Calculated properties

SOGGA11 predicts that TiZr3C2Ge2 [No. 156] has a volume per atom of 16.1 Å^3/atom.